First-principles data

5-layer stack of WSe2 in AbA CaC AcA CaC AcA stacking, sites labeled bottom to top, uppercase for anions and lowercase for cations by optB86b-vdW (remark: not checked against measurements) → lattice constant (fixed at the monolayer value) 3.297 angstrom, binding energy per interface between layers 25.28 meV/Å², potential step (top vacuum minus bottom vacuum) 50.6 mV, 2D polarization P_z (+z upward, normal to the layers) 0.448 pC/m
CoSi growth by thermal ALD from cobalt acetylacetonate, Co(acac)3, followed by SiH3N(CH3)2 on a CoSi(100) surface terminated by both Co and Si, doses: 10 Pa for 2 s then 100 Pa for 10 s, with 5 s purges, acac: acetylacetonate by a mean-field microkinetic model on RPBE//rev-vdW-DF2 (worse than guessing on published processes) (remark: this model missed its lab check; the model has no sink for the precursor's carbon, so any that stays limits growth; no growth of CoSi; that may be false, as this functional puts deposition too far uphill) → net growth per cycle of cobalt at a deposition temperature of 200 °C 0.00 atoms/nm², net growth per cycle of silicon at a deposition temperature of 200 °C 0.00 atoms/nm², net growth per cycle of cobalt at a deposition temperature of 300 °C 0.00 atoms/nm², net growth per cycle of silicon at a deposition temperature of 300 °C 0.00 atoms/nm², net growth per cycle of cobalt at a deposition temperature of 400 °C 0.00 atoms/nm², net growth per cycle of silicon at a deposition temperature of 400 °C 0.00 atoms/nm²
a-Ta2O5 (4.7 OH/nm²), inhibitor layer of pyridine (bound by pyridine → pyridine*), 0.8 molecules per nm² in a 1.27 nm² surface cell by r2SCAN+rVV10 (remark: one patch of a glass that a learned potential made; the slab has a lower form) → top of the occupied states of the slab on the absolute (vacuum) energy scale -6.48 eV, LUMO energy of the slab relative to the vacuum level -2.77 eV
amorphous In-Ga-Zn oxide (In:Ga:Zn = 1:3:2), Ga atom (bonded to 4 O at 1.83 to 1.91 Å), defect-free, quenched sample 7 by r2SCAN with semicore states (remark: such values missed their lab check; a learned potential made the glass) → ⁷¹Ga C_Q -15.1 MHz
N on O's site in amorphous In-Zn oxide (In:Zn = 5:1), at an O site originally bonded to Zn at 1.87 Å, Zn at 1.91 Å, In at 2.03 Å by HSE (remark: a learned potential made the glass; not checked against measurements, and a related check on crystals missed; a single hole may be bound too weakly; one site in one model) → E_c − ε(0/1+) 0.14 eV, E_c − ε(1-/0) -0.05 eV, ε(0/1+) − E_v 1.89 eV, ε(1-/0) − E_v 2.08 eV
beta-silicon nitride, complex formed by a silicon antisite on the nitrogen site and hydrogen at an interstitial site, charge +1, spin 1/2, on the N site with 3 Si at a mean 1.74 Å, about Cs symmetry, nucleus: N with 3 Si at 1.72 to 1.75 Å, 2.9 Å from the atom with the most spin, mean of 2 alike by HSE (remark: this charge is never the stable one) → a_iso(¹⁴N) 7.02 MHz, b(¹⁴N) in A∥ = a + 2b 1.35 MHz, ¹⁴N nuclear quadrupole coupling constant -2.47 MHz, quadrupole asymmetry parameter 0.32, net spin within the atom's Voronoi cell 0.025 electrons, net s-electron spin within the atom's projector augmented-wave sphere 0.003 electrons
platinum dialuminide in Fm-3m, F bound to the Al vacancy, F coordinated by 2 Al, one Pt displaced from its lattice site onto the Al sublattice, vacancy formation energy included, referenced to F2 gas and elemental Al by PBEsol on rescaled r2SCAN geometries (remark: not checked against measurements) → dissolution energy neglecting zero-point vibrations -0.18 eV, ZPE-corrected solution energy (ZPE from r2SCAN) -0.16 eV
α-cristobalite SiO2(101) with 4.9 single silanols per nm², etch step (*CH2)2(*O)SiF + H(g) → (*CH2)(*O)SiF• + *CH3 (H• breaking the Si-C back bond, from the C side; CH2 in place of two of the site's O neighbours), 1.63 nm² cell by r2SCAN+rVV10 → atomic charge of the reacting Si atom at the transition state from Bader analysis 2.71 e, atomic charge of the reacting C atom at the transition state from Bader analysis -1.08 e, atomic charge of the reacting H atom at the transition state from Bader analysis -0.06 e
aniline adsorbed on Si0.5Ge0.5(100)-(2×1), with one H on each dimer atom, intact molecule, surface coverage 0.82 nm^-2 by RPA@PBEsol//r2SCAN+rVV10 (remark: not checked against measurements; one random arrangement of the alloy) → E_slab+ads − E_slab − E_ads,free -0.35 eV
gas-phase dissociative ionization e⁻ + CH2NHMe → CH2=NH + CH3⁺ + 2 e⁻, parent molecule: methylaminomethyl radical by r2SCAN-D4//ωB97X-D3(BJ) (remark: not checked against measurements) → 0 K thermochemical limit for the reaction 11.05 eV
gas-phase abstraction CuI + H → Cu + HI by ωB97M-V//ωB97X-D3(BJ) → Eckart κ(T) for the highest transition state at T = 100 °C 1, Eckart κ(T) for the highest transition state at T = 200 °C 1, Eckart κ(T) for the highest transition state at T = 300 °C 1, Eckart κ(T) for the highest transition state at T = 400 °C 1
nickel monoaluminide in Pm-3m, step running parallel to [011] on Al-terminated (100) terraces, from the stepped (5 -1 1) surface with 10.1 Å wide terraces, unreconstructed steps one layer high, edge termination most favoured by PBEsol at the middle of the chemical potential range, with 7-coordinate Al as its most undercoordinated atom, 1 Al missing per step period compared with the crystal and its terraces, evaluated for 7-coordinate Al (neighbours counted to 2.98 Å) by GGA-PBEsol → displacement Δz from the ideal bulk site along the outward normal of the vicinal surface -0.13 angstrom, average change from bulk in the lengths of bonds to neighboring atoms -2.3 %